Within DFT-r2SCAN, intermetallic CaHg2Tl in Fm-3m, cubic is found to have an E_f of -0.37 eV/atom. Within DFT-r2SCAN, intermetallic Hf3Pt4 in R-3, rhombohedral is found to have an E_f of -1.17 eV/atom. Ta2Ir in I4/mcm was studied in DFT-PBE, where its E_f equals -0.42 eV/atom. CuPtO2 in I4122 was studied in DFT-r2SCAN, where its E_f equals -0.67 eV/atom. intermetallic ScNiAl in Pnma, orthorhombic was studied in DFT-PBE, where its E_f equals -0.65 eV/atom. scheelite-type lithium ytterbium fluoride was studied in DFT-r2SCAN, where its E_f equals -3.85 eV/atom. HgCdSe2 in R3m was studied in r²SCAN+rVV10, where its E_f equals -0.47 eV/atom. Within DFT-PBE, Cs4CuO4 (cesium copper oxide) in C2/m, monoclinic is found to have an E_f of -0.94 eV/atom. Within DFT-r2SCAN, intermetallic MnIr2Al4 in I41/amd, tetragonal is found to have an E_f of -0.83 eV/atom. PtSnSb (platinum tin antimonide) in P213, cubic was studied in DFT-r2SCAN, where its E_f equals -0.41 eV/atom. Within DFT-r2SCAN, BiBO3 (bismuth orthoborate) in Cc, monoclinic is found to have an E_f of -1.98 eV/atom. RbCuHfS3 (rubidium copper hafnium sulfide) in Cmcm, orthorhombic was studied in DFT-PBE, where its E_f equals -1.28 eV/atom. Within DFT-r2SCAN, Ti3O5 in C2/m is found to have an E_f of -3.21 eV/atom. When Ti3O5 (monoclinic, C2/m) is measured, the formation enthalpy is -2458 kJ/mol. CoMn2NbO6 in R3 was studied in DFT-r2SCAN, where its E_f equals -2.13 eV/atom. Within r²SCAN+D4, (H2O2)(Cl2)2 in P21/c, monoclinic is found to have an E_f of -0.31 eV/atom. Zr2InN MAX phase was studied in DFT-r2SCAN, where its E_f equals -1.22 eV/atom. Within DFT-r2SCAN, CuGaBr4 (copper gallium bromide) in P-42c, tetragonal is found to have an E_f of -0.77 eV/atom. Within DFT-PBE, intermetallic ScNiZn in Pnma, orthorhombic is found to have an E_f of -0.47 eV/atom. Within DFT-r2SCAN, NdBO3 in R-3c is found to have an E_f of -3.24 eV/atom. cochromite (cobalt chromite) was studied in DFT-PBE, where its E_f equals -1.65 eV/atom. As measured, it has a formation enthalpy of -1438 kJ/mol (298 K). NiMnTeO6 in P-421m, tetragonal was studied in r²SCAN+U, where its E_f equals -1.40 eV/atom. Within DFT-r2SCAN, LiCuB2Se4 in I-4 is found to have an E_f of -0.41 eV/atom. Within DFT-r2SCAN, V5ReN4 (vanadium rhenium nitride) in P-6m2, hexagonal is found to have an E_f of -1.06 eV/atom. Within DFT-r2SCAN, Mn6RhGa in P4/mmm is found to have an E_f of -0.21 eV/atom. La5Sb3Br in P63/mcm, hexagonal was studied in DFT-PBE, where its E_f equals -1.24 eV/atom. CsKNiP2 (cesium potassium nickel phosphide) in Cmcm, orthorhombic was studied in DFT-r2SCAN, where its E_f equals -0.60 eV/atom. Sr2ScReO6 (strontium scandium rhenium oxide) in I4/m, tetragonal was studied in DFT-r2SCAN, where its E_f equals -2.95 eV/atom. Within r²SCANh, AlWO4 (aluminum tungsten oxide) in C2/m, monoclinic is found to have an E_f of -2.59 eV/atom. ZrCoSi (zirconium cobalt silicide) in Pnma, orthorhombic was studied in DFT-PBE, where its E_f equals -0.87 eV/atom. LiBeN (lithium beryllium nitride) in I4/mcm, tetragonal was studied in DFT-r2SCAN, where its E_f equals -0.83 eV/atom. Within r²SCAN+rVV10, SnICl in Pnma, orthorhombic is found to have an E_f of -0.89 eV/atom. Within DFT-r2SCAN, TlCuTiS3 (thallium copper titanium sulfide) in Pnma, orthorhombic is found to have an E_f of -1.00 eV/atom.